Computed values

crystal	space group	case	method	remark	result
CH3NH2* → CH2NH2* + H* step on ruthenium/silicon-terminated CsCl-type RuSi(110)	-	-	harmonic transition-state theory on rev-vdW-DF2	this method missed its lab check on barriers	log10 of the forward rate constant in s⁻¹ (200 °C) 0.7; log10 of the forward rate constant in s⁻¹ (300 °C) 2.8; log10 of the forward rate constant in s⁻¹ (400 °C) 4.2; log10 of the backward rate constant in s⁻¹ (300 °C, per site at unit coverages) 6.7; log10 of the reaction probability per collision from the gas (300 °C) -4.5
CoSi2	Fm-3m	randomly placed interstitial H atoms, 12.1 per 100 lattice sites	PBEsol	not fully relaxed	density of states at the Fermi level 0.23 states/(eV atom)
surface decomposition of SiH2Br* to SiHBr* + H* on the Si termination of tetragonal-phase MoSi2(112)	-	-	r²SCAN+rVV10//rev-vdW-DF2	the same calculation in rev-vdW-DF2 missed its lab check	activation barrier from the adsorbed reactant 0.64 eV
acac* + N2H4* → Hacac* + NH2NH* on Mo(321)	-	Hacac: acetylacetone (enol), acac: acetylacetonate	harmonic transition-state theory on r²SCAN+rVV10//rev-vdW-DF2	the same calculation in rev-vdW-DF2 missed its lab check on barriers	log10 of the forward rate constant in s⁻¹ (200 °C, per site at unit coverages) -0.3; log10 of the forward rate constant in s⁻¹ (300 °C, per site at unit coverages) 2.0; log10 of the forward rate constant in s⁻¹ (400 °C, per site at unit coverages) 3.6; log10 of the backward rate constant in s⁻¹ (300 °C, per site at unit coverages) 3.1
adsorbate-free Co(0001)	-	surface Co atom (bonded to 9 Co, and to Cl of the adsorbate; 0.1 Å above the adsorbate-free surface's top heavy atom; one of 5 alike) beside the adsorbed product of the step MoO2Cl* → MoO2* + Cl* (earlier: MoO2Cl2 dissociates at its bond to Cl), surface coverage 1.19 nm⁻²	r²SCAN on r²SCAN+rVV10 geometries	the product may have lower forms	Bader charge of Co (ground state) 0.16 e; Bader charge of Co (with the core hole, counting its charge) 0.02 e; local spin moment of Co (ground state) 1.89 μB; local spin moment of Co (with the core hole) 0.54 μB; range of the initial-state Co 2p3/2 shifts over the like atoms (highest less lowest) 0.06 eV
gas-phase reaction Si(OCH3)3(CH2CH2CH3) + Si(OH)3(Si(OH)3) → Si(OCH3)2(Si(OH)3)(CH2CH2CH3) + Si(OH)3(OCH3)	-	second reactant: a molecular model of an oxygen vacancy, which is an Si-Si bond; surface modeled: silica	ωB97X-D3(BJ)	-	Si-O distance (reacting bond in the first reactant) 1.64 Å; Si-O Mayer bond order (reacting bond in the first reactant) 1.21; Hirshfeld charge on the Si in the first reactant 0.51 e; Si-Si distance (reacting bond in the second reactant) 2.32 Å; Si-Si Mayer bond order (reacting bond in the second reactant) 0.88; Hirshfeld charge on the Si at the reaction site in the second reactant 0.42 e
the gas-phase reaction Y(OEt)3 + H2O → Y(OH)(OEt)2 + EtOH	-	-	ωB97M(2)//PBE0-D3(BJ)	not checked against measurements	reaction enthalpy at 298 K 6.2 kJ/mol
protonolysis reaction SiH(CH3)3(g) + CH3OH(g) → SiH(CH3)2(OCH3)(g) + CH4(g)	-	-	CCSD(T)//ωB97X-D3(BJ)	the same calculation in ωB97M-V missed its lab check on activation energies	activation enthalpy at 298 K (from separated reactants, singlet path) 176.4 kJ/mol
amorphous indium gallium zinc oxide with an atomic ratio of In:Ga:Zn = 1:1:4	-	Zn atom (neighbours O at 1.97, 2.02, 2.03, 2.22 and 2.35 Å; H at 1.88 Å; nearest metal Zn at 2.99 Å; 1.88 Å from the defect) at interstitial H (charge 0; as H on metal; nearest metals Zn at 1.8 Å, Zn at 1.9 Å, Zn at 2.9 Å, Zn at 2.9 Å and Ga at 3.2 Å)	r2SCAN	a learned potential made the glass; this form is never the stable one in HSE06	net s spin on the atom (in its PAW sphere) -0.008 electrons; net p spin on the atom (in its PAW sphere) -0.004 electrons; net d spin on the atom (in its PAW sphere) 0.047 electrons
Hf0.5Zr0.5O2 (polar orthorhombic Pca2₁) doped with Tb on 12.5% of the cation sublattice and charge-balanced by vacancies on 3.12% of O sites	-	zero stress, single Hf14Zr14Tb4O62 SQS, single domain, axis 1 ∥ long axis, axis 3 ∥ P (fluorite reference)	r2SCAN	not checked against measurements	piezoelectric constant d31 1.2 pm/V; piezoelectric constant d32 -3.2 pm/V; piezoelectric constant d15 3.0 pm/V; piezoelectric constant d24 9.7 pm/V
the gas-phase dissociative ionization e⁻ + RhCp(NCMe) → RhCp⁺ + MeCN + 2 e⁻	-	NCMe: acetonitrile	ωB97M-V//ωB97X-D3(BJ)	not checked against measurements	thermochemical threshold energy at 0 K 7.54 eV
reaction Ti(CH3CH(CH3)O)N* + H* → TiN* + CH3CH(CH3)OH* on N/Ti-terminated TiN(100)	-	-	harmonic transition-state theory on optB88-vdW//rev-vdW-DF2	the same calculation in rev-vdW-DF2 missed its lab check on barriers; the saddle is only one stage's, and another may be higher; DFT didn't follow the whole path	log10 of the forward rate constant in s⁻¹ (200 °C, per site at unit coverages) -8.2; log10 of the forward rate constant in s⁻¹ (300 °C, per site at unit coverages) -4.3; log10 of the forward rate constant in s⁻¹ (400 °C, per site at unit coverages) -1.6; log10 of the backward rate constant in s⁻¹ (300 °C, per site at unit coverages) 10.0